We ran WC on YScAlN3 (space group #44) (remark: doubtful: it includes the strain energy of another functional's geometry) and found that its enthalpy of formation is -1.8 eV/atom. We ran SCAN on PdAgAl4 (space group P4/mmm) (remark: doubtful: it includes the strain energy of another functional's geometry) and found that its enthalpy of formation is -0.3 eV/atom. We ran PBEsol on VTiSi2 (space group Cmmm) (remark: without LO-TO splitting) and found that its top zone-centre optical mode is 394 1/cm. When TlInSeTe (space group #46) (-1% biaxial strain in the (010) plane) is calculated with PBEsol, the distance from Tl to its farthest first-shell neighbor is 3.520 Å and the out-of-plane strain normal to (010) is 0.883 %. We ran PBEsol on Ba2CaNb3O9 (space group Cmmm) (-1% uniaxial strain along [100]) and found that its length of lattice vector a is 5.672 Å, its b is 17.21 Å, its c-axis lattice parameter is 4.045 Å, its crystallographic density D_x is 6.204 g/cm³, its average distance from each atom to its closest neighbor is 2.178 Å and its smallest first-neighbour distance of barium is 2.836 Å. When Li3As (space group #221) is calculated with PBEsol, the D(E) averaged from about 0.2 eV below to about 0.2 eV above E_F is 0.460 states/eV per atom, the arithmetic mean of the Voigt and Reuss shear moduli is 18.36 GPa, the VRH Young's modulus is 47.01 GPa, the C11 is 51.92 GPa, the C12 is 27.53 GPa and the C44 is 24.15 GPa. We ran PBE on NbTi2MoC4 (space group #35) and found that its cell volume per atom is 11 Å³ per atom. When tetragonal PbTiO3 (space group #99) (+3% biaxial strain in the (110) plane, other dimensions held) is calculated with PBEsol, the static dielectric constant ε_0 is 66. In the lab, unstrained PbTiO3 (tetragonal perovskite, P4mm) shows a static permittivity of 200 (298 K).